An In_Cd center in BeCd4S5 in I-4, #82 (at the chemical potential limit most favorable to the defect) was studied in r2SCAN with HSE06 band edges (remark: further charges may be stable), where its formation energy in the +1 charge state with the Fermi level at the valence band maximum equals -1.74 eV and its formation energy in the -1 charge state with the Fermi level at the valence band maximum equals 3.78 eV. An O_i center in brownmillerite In2O5Sr2 (at the chemical potential limit most favorable to the defect) was studied in r2SCAN with HSE06 band edges (remark: further charges may be stable), where its defect formation energy E^f for a mid-gap Fermi level equals 1.12 eV. Within r2SCAN+rVV10, C3H5AgOS2 in P2_1/c, #14 is found to have an E_form of -0.2 eV atom⁻¹. Within r2SCAN with HSE06 band edges, Al on Mg's site in Mg3SeS2 in Immm (site 4i at 0 0 0.33, in the growth that favours it most) (remark: further charges may be stable) is found to have a formation energy in the +1 charge state with the Fermi level at the valence band maximum of -1.46 eV and a formation energy in the -1 charge state with the Fermi level at the valence band maximum of 4.69 eV.